First-principles data

a mean-field microkinetic model on RPBE//rev-vdW-DF2 (worse than guessing on published processes) predicts that thermal-mode ALD Ir on Ir(111) (precursor: IrCl(CO)3, co-reactant: (CH3)3CNH2) (doses: 10 Pa for 2 s then 100 Pa for 10 s, with 5 s purges) (remark: this model missed its lab check; the model has no sink for the precursor's carbon, so any that stays limits growth; no growth of Ir; that may be false, as this functional puts deposition too far uphill) has a net Ir growth per cycle (100 °C) of 0.00 atoms/nm². ωB97M-V//r²SCAN+rVV10 predicts that adsorbed MoF6 on amorphous HfO2 at an OH coverage of 6.7 groups per nm² (coverage 0.84 per nm², intact) (remark: not checked against measurements; partly dissociated, with a bond stretched by over 18%; one small patch, and a learned potential made the glass; a bond of the surface opens) has an adsorption energy (negative if bound) of -2.24 eV. LC-ωPBE-D3(BJ)/SMD//B3LYP-D4 gives the aqueous-phase Ge–Ge cleavage reaction of Ge(GeH3)3-GeH3 (a cluster model for Ge) with HF (3 further explicit waters, etchant at 1 mol/L, direct path with no adduct) (remark: this method missed its lab check; ωB97M-V's barriers for Ge and SiGe are far above those from measured etch rates) a Gibbs energy barrier at 25 °C (largest rise from the reactants or any minimum reached first) of 188.6 kJ/mol and a log10 of the Eyring rate per bond in s⁻¹ (25 °C, 1 mol/L of etchant) of -20.2. r²SCAN+rVV10 predicts that the reaction O-H* + HfCpCl3 → O-Hf(C5H5)Cl2* + HCl (HfCpCl3 = trichloro(cyclopentadienyl)hafnium) on amorphous WO3 with 4.1 OH per nm² (a model of tungsten's native oxide) (1.46 nm² cell) (remark: one patch of a glass that a learned potential made) has a length of the new Hf-O bond in the product of 2.01 Å. DFT-PBEsol gives randomly placed N vacancies in hafnium(III) nitride (HfN) (Fm-3m) (5.8 per 100 lattice sites, or 12% of the N sites) a shortest distance from N to the nearest N of 3.13 Å, a shortest distance from N to the nearest Hf of 2.17 Å and a shortest distance from Hf to the nearest Hf of 3.06 Å. DFT-HSE06 predicts that the Sb_Zn defect in B4 zinc monoxide (charge +2, spin 1/2, about C3v symmetry, nucleus: O with 4 Zn at 1.97 to 2.05 Å, 3.11 Å from the atom with the most spin) (remark: this charge is never the stable one) has a principal ¹⁷O hyperfine value (smallest in size) of -9.18 MHz, a principal ¹⁷O hyperfine value (middle in size) of -9.18 MHz, a principal ¹⁷O hyperfine value (largest in size) of -16.9 MHz and a core-polarization part of the isotropic ¹⁷O hyperfine coupling of 1.77 MHz. r²SCAN+rVV10 gives the Al_i defect in zinc-blende indium monoantimonide (F-43m) a Bader charge of the Al atom (defect charge +1) of 0.79 e. harmonic transition-state theory on optB88-vdW//rev-vdW-DF2 predicts that the reaction SiBr3* → SiBr2* + Br* on Si-terminated C54-TiSi2(111) (remark: the same calculation in rev-vdW-DF2 missed its lab check on barriers) has a log10 of the forward rate constant in s⁻¹ (200 °C) of 11.2, a log10 of the forward rate constant in s⁻¹ (300 °C) of 11.4, a log10 of the forward rate constant in s⁻¹ (400 °C) of 11.6 and a log10 of the backward rate constant in s⁻¹ (300 °C, per site at unit coverages) of 10.9. scalar-relativistic r²SCAN predicts that an isolated pair of neutral H and Sb atoms (lowest electronic state found) has a highest occupied orbital energy (0.05 Å apart) of -5.60 eV, a highest occupied orbital energy (0.07 Å apart) of -5.61 eV, a highest occupied orbital energy (0.1 Å apart) of -5.66 eV, a highest occupied orbital energy (0.125 Å apart) of -5.69 eV, a highest occupied orbital energy (0.15 Å apart) of -5.69 eV and a highest occupied orbital energy (0.2 Å apart) of -5.72 eV. B2GP-PLYP-D3(BJ)//ωB97X-D3(BJ) gives the gas-phase ion-pair formation e⁻ + AlBr3(PMe3) → AlBr2(PMe3)⁺ + Br⁻ + e⁻ (remark: not checked against measurements) a thermochemical threshold energy at 0 K of 6.89 eV. optB88-vdW//rev-vdW-DF2 gives the elementary step SiFN(CH3)2* → N(CH3)2* + SiF* on Si-terminated RhSi(011) in the MnP structure (b < a < c setting) (remark: not checked against measurements) a reaction energy (each species adsorbed separately) of 0.62 eV. LC-ωPBE-D3(BJ)/SMD//B3LYP-D4 predicts that the Ge(GeH3)2F-GeH3 + H2O2 reaction in water (Ge–Ge bond oxidation, Ge cluster model) (3 further explicit waters, etchant at 1 mol/L, multistep oxidation) (remark: this method missed its lab check; the change with temperature is unreliable; ωB97M-V's barriers for Ge and SiGe are far above those from measured etch rates) has a log10 of the Eyring rate per bond in s⁻¹ (80 °C, 1 mol/L of etchant) of -11.7. DFT-r2SCAN predicts that a Ga atom (bonded to 4 O at 1.85 to 1.90 Å) in amorphous multicomponent oxide with In, Ga and Zn cations in a mole ratio of 1:1:2 (defect-free, quenched sample 6) (remark: such values missed their lab check; a learned potential made the glass) has a quadrupole coupling C_Q of ⁷¹Ga of 31.6 MHz and a field-gradient asymmetry η of 0.29. HSE06 on r²SCAN geometries predicts that a Zn atom (bonded to 4 O at 1.94 to 2.07 Å) in amorphous multicomponent oxide with In, Ga and Zn cations in a mole ratio of 1:1:4 (defect-free, quenched sample 3) (remark: such values missed their lab check; a learned potential made the glass) has a quadrupole coupling C_Q of ⁶⁷Zn of -19.4 MHz. HSE06 (partly with r²SCAN force constants) + T-matrix and Boltzmann transport predicts that the Be_Al defect in wurtzite aluminium nitride (charge -1, no free-carrier scattering, 1e20 defects/cm³) (remark: the same calculation in r2SCAN missed its lab check on dopants that give free carriers; the defect's scattering is probably a little low) has a mean phonon-defect scattering rate from the force-constant change alone (2 THz) of 0.049 ns⁻¹, a mean phonon-defect scattering rate from the force-constant change alone (3 THz) of 0.34 ns⁻¹, a mean phonon-defect scattering rate from the force-constant change alone (4 THz) of 1.3 ns⁻¹, a mean phonon-defect scattering rate from the force-constant change alone (6 THz) of 11 ns⁻¹, a mean phonon-defect scattering rate from the force-constant change alone (8 THz) of 53 ns⁻¹ and a mean phonon-defect scattering rate from the force-constant change alone (12 THz) of 110 ns⁻¹. optB88-vdW//PBE0-D3(BJ) gives the gas-phase reaction Al(N(CH3)2)2(hfac) → Al(CH3NCH2)(hfac) + HN(CH3)2 (hfac: hexafluoroacetylacetonate) (remark: the same calculation in ωB97M-V missed its lab check on main-group barriers; the saddle lies below the separated products) an activation enthalpy at 298 K (one step) of 207.6 kJ/mol. harmonic transition-state theory on RPBE//rev-vdW-DF2 predicts that the dissociation of adsorbed CH3CH2C into adsorbed CH3CHC and H on Ru(10-11) has a log10 of the forward rate constant in s⁻¹ (200 °C) of 7.3, a log10 of the forward rate constant in s⁻¹ (300 °C) of 8.3, a log10 of the forward rate constant in s⁻¹ (400 °C) of 9.0 and a log10 of the backward rate constant in s⁻¹ (300 °C, per site at unit coverages) of 8.5. LAK on r²SCAN geometries predicts that an O atom (bonded to 2 Ga and 2 Zn; 3.96 Å from the defect) at interstitial H (charge -1; as a hydroxyl; nearest metals Ga at 2.5 Å, Ga at 2.5 Å, Zn at 2.5 Å, Zn at 2.6 Å and Zn at 2.8 Å) in non-crystalline Ga-Zn oxide of metal composition Ga:Zn = 1:1 (remark: such values missed their lab check; a learned potential made the glass; metals trap two of the electrons, and in HSE06 such forms are almost never as stable as charge +1) has a quadrupole coupling C_Q of ¹⁷O of 2.11 MHz. DFT-r2SCAN predicts that an O atom (bonded to 1 Ga and 2 Zn; 1.78 Å from the defect) at interstitial H (charge +1; as a hydroxyl; nearest metals Ga at 2.4 Å, Zn at 2.6 Å, In at 2.6 Å, Ga at 2.7 Å and Zn at 2.9 Å) in amorphous multicomponent oxide with In, Ga and Zn cations in a mole ratio of 1:3:2 (remark: such values missed their lab check; a learned potential made the glass) has a quadrupole coupling C_Q of ¹⁷O of -3.47 MHz and a field-gradient asymmetry η of 0.89. HSE06 on r²SCAN geometries gives an O atom (bonded to 1 In, 1 Ga and 1 Zn; 2.95 Å from the defect) at an O vacancy (charge 0; the missing O was bonded to 3 In and 1 Ga; nearest metals In at 1.8 Å, In at 2.0 Å, In at 2.2 Å, Ga at 2.4 Å and Ga at 3.3 Å) in amorphous InGaZnO4 (remark: such values missed their lab check; a learned potential made the glass) a quadrupole coupling C_Q of ¹⁷O of 3.28 MHz. PBE0-D3(BJ)//ωB97X-D3(BJ) gives the gas-phase ion-pair formation e⁻ + SeH(OEt) → Se(OEt)⁺ + H⁻ + e⁻ (remark: not checked against measurements) a thermochemical threshold energy at 0 K of 10.78 eV. DFT-HSE06 predicts that the Mo_Y defect in cubic yttrium sesquioxide (on the 8a site with 6 O neighbours at a mean 2.28 Å, with the pure elements as reservoirs) (remark: a hybrid suits this metal reservoir poorly; not checked against measurements) has a formation energy with Fermi level in mid gap of 5.22 eV, a most stable charge with Fermi level in mid gap of 1 e, a formation energy with Fermi level at valence band top (charge +3) of -2.04 eV, a formation energy with Fermi level at valence band top (charge +2) of -0.21 eV, a formation energy with Fermi level at valence band top (charge +1) of 2.39 eV and a formation energy with Fermi level at valence band top (charge 0) of 5.62 eV. B2GP-PLYP-D3(BJ)//ωB97X-D3(BJ) gives the gas-phase dissociative electron attachment e⁻ + TaCl4(OtBu) → TaCl4⁻ + OtBu (remark: not checked against measurements; a ground state's spin is unsure) a thermochemical threshold energy at 0 K of 2.80 eV. PBEsol (partly with r²SCAN force constants) + T-matrix and Boltzmann transport predicts that Hf on C's site in 4H-SiC (P63mc) (4H polytype, hexagonal (h) C site, charge +2, Hf relaxed off the site, like an interstitial beside a vacancy, no free-carrier scattering, averaged over directions) (remark: the same calculation in r2SCAN missed its lab check on dopants that give free carriers; the defect's scattering is probably a little low; from a small supercell, whose images affect the defect strongly) has a threshold defect concentration (lowering the lattice thermal conductivity at 300 K by 10%) of 6.1e+17 cm⁻³ and a threshold defect concentration (lowering the lattice thermal conductivity at 300 K by 50%) of 1.3e+19 cm⁻³. PBEsol ΔSCF on r²SCAN+rVV10 geometries predicts that a C atom (in C8H18MoN2; bonded to 3 H and C; one of 6 alike) of the adsorbed product of the step O-Mo(NtBu)2(NMe2)* + H → O-Mo(NtBu)2* + HNMe2 (earlier: Mo(NtBu)2(NMe2)2 binds at O-H and loses NMe2 as HNMe2) on SiO2(101) (α-cristobalite, single SiOH: 4.9 nm⁻²) (coverage 0.61 per nm²) (remark: its lab check passed, but had no case like this; the product may have lower forms) has a core-level C 1s binding energy (from the vacuum level of the adsorbate-free surface, calibrated to one measured line) of 290.05 eV. r²SCAN ΔSCF on r²SCAN+rVV10 geometries gives a surface Cu atom (bonded to 9 Cu, and to Cl of the adsorbate; level with the adsorbate-free surface's top heavy atom; one of 6 alike) beside intact adsorbed MoOCl4 on bare (111)-oriented copper surface (coverage 1.14 per nm²) (remark: its lab check passed, but had no case like this; at best metastable, as a reacted form is lower) a core-level Cu 2p3/2 binding energy (from the Fermi level, calibrated to one measured line) of 932.64 eV, a core-level Cu 2p3/2 binding-energy shift (relative to the substrate's own line) of -0.16 eV, an initial-state part of the Cu 2p3/2 shift (relative to the substrate's own line) of -0.30 eV and a final-state (screening) part of the Cu 2p3/2 shift (relative to the substrate's own line) of 0.14 eV. r²SCAN with spin–orbit coupling + Boltzmann transport with a constant mean free path predicts that osmium (Os) (P63/mmc) (r2SCAN structure) (remark: the same calculation in r2SCAN missed its lab check; the mean Hall coefficient's sign depends on the scattering that is assumed) has an ordinary weak-field Hall coefficient at 295 K (negative if electron-like) (field along a) of 0.065 ×10⁻¹⁰ m³/C, an ordinary weak-field Hall coefficient at 295 K (negative if electron-like) (field along c) of -0.589 ×10⁻¹⁰ m³/C and an ordinary weak-field Hall coefficient at 295 K (negative if electron-like) (averaged over directions) of -0.153 ×10⁻¹⁰ m³/C. r²SCAN+rVV10//rev-vdW-DF2 gives CH3NH2 on Co/Si-terminated CoSi2(110) (remark: the same calculation in rev-vdW-DF2 missed its lab check) an adsorption energy (negative if bound) of -1.33 eV and a formation energy (against CH4(g), NH3(g) and H2(g)) of -0.19 eV. r²SCAN+rVV10//rev-vdW-DF2 gives BF3 (solid) (molecular crystal, space group P-1, 8 formula units per primitive cell) (remark: the same calculation in rev-vdW-DF2 missed its lab check on differences between like compounds; melting and decomposition are ignored) a log10 of the vapor pressure in Pa (-200 °C) of -12.3, a log10 of the vapor pressure in Pa (-150 °C) of -2.0, a log10 of the vapor pressure in Pa (-100 °C) of 2.2, a log10 of the vapor pressure in Pa (25 °C) of 6.5 and a sublimation temperature at a vapor pressure of 1 Torr of 172 K. HSE06 ΔSCF on r²SCAN+rVV10 geometries gives a Hf atom (bonded to 4 O, and to N of the surface) of intact adsorbed Hf(OEt)4 on Si3N4(0001) (β phase, NH2: 6.0 nm⁻², NH: 6.0 nm⁻²) (coverage 0.67 per nm²) (remark: its lab check passed, but had no case like this; its calibration, in a metal, may not carry over; less sure for a transition metal in a compound) a core-level Hf 4f7/2 binding energy (from the vacuum level of the adsorbate-free surface, calibrated to one measured line) of 20.09 eV. rev-vdW-DF2 predicts that substitutional Cl at a site 2.3 Å below the Pd(111) surface (remark: this method missed its lab check on pure metals) has a substitution energy (Cl taken from gaseous HCl minus ½ H2, Pd returned to solid Pd) of 2.04 eV and a segregation energy (from the like site 4.5 Å deep, negative if this site is favored) of -0.01 eV. ωB97X-D3(BJ) gives gaseous BOI⁺ (doublet, cation of: iodooxoboron) a harmonic wavenumber (mode 1 of 4 in ascending order) of 238 cm-1, a harmonic wavenumber (mode 2 of 4 in ascending order) of 282 cm-1, a harmonic wavenumber (mode 3 of 4 in ascending order) of 424 cm-1 and a harmonic wavenumber (mode 4 of 4 in ascending order) of 1918 cm-1.